Computed values

[r²SCAN] a-InGaZnO4 cooled at a rate of 270 × 10¹² K/s, O atom (bonded to 1 In, 1 Ga and 2 Zn; 3.50 Å from the defect) at interstitial H (charge +1; as a hydroxyl; nearest metals In at 2.4 Å, In at 2.6 Å, Zn at 2.8 Å, Zn at 2.8 Å and Ga at 2.8 Å) (remark: not checked against measurements; a learned potential made the glass; without the cell's charged background, about 0.2 eV higher per unit of positive charge; with the core hole its sign may differ): initial-state O 1s core-level shift (CLS) from the mean O binding energy in the defect-free film = 1.03 eV, initial-state O 1s core-level binding energy shift relative to the same atom in the defect-free structure = 0.20 eV